Simulation summary

[GW (G0W0 from PBE)] Ga₃AlP₂As₂ [Cm]: computed E_gap = 2.09 eV
[PBE] NaBiRu₂O₆ [P4mm]: unit-cell edge length a = 5.780 angstrom, lattice constant c = 3.769 angstrom, ρ = 6.992 g cm⁻³, average nearest-neighbour interatomic distance = 2.054 angstrom, closest interatomic contact involving ruthenium = 1.865 angstrom
[TPSS] CaBi2Pb [P4/mmm], -0.5% uniaxial strain along [100]: DOS near E_F (about ±0.2 eV) = 0.587 states/eV per atom, mean magnitude of the group velocity on the Fermi surface = 6.889 10⁵ m/s, E(ε) − E(0) = 0.055 meV/atom, uniaxial tensile stress (negative in compression) = -0.081 GPa
[LDA] Sr₃ZnFe₂O₆ [P4/mmm]: net magnetic moment μ = 0.44 Bohr magnetons per atom